DFT results

| compound | symmetry | case | functional | remark | result |
|---|---|---|---|---|---|
| ZrB2 | P6/mmm | added Be atom, having taken the site of one B, which it pushed off | r²SCAN | - | Be magnetic moment 0 μB; relaxation volume ΔV_rel 16.3 Å3; minimum Be-B distance 1.95 angstrom |
| Be atom occupying an Ta site in amorphous TaC | - | arithmetic mean over sites | r²SCAN | a learned potential made the glass | μ(Be) 0 μB; NN distance around Be 1.77 angstrom |
| Be atom occupying an W site in amorphous W₅₀Si₂₀N₃₀ | - | arithmetic mean over sites | r²SCAN | a learned potential made the glass | μ(Be) 0 μB; NN distance around Be 1.68 angstrom |